Computed values

| Crystal | Case | Functional | Wiberg bond order from La to the ligand's carboxyl O | Wiberg bond order from La to hydroxide | Lowest Wiberg bond order from La to water | Highest Wiberg bond order from La to water |
|---|---|---|---|---|---|---|
| aqueous [La(C2H4NO2)(OH)(H2O)7]⁺ | tricapped trigonal prismatic, singlet, ligand bound by 1 carboxyl O; ligand, in any protonation state: glycinate | ωB97M-V/SMD//B3LYP-D4 with no outer waters | 0.32 | 0.35 | 0.18 | 0.28 |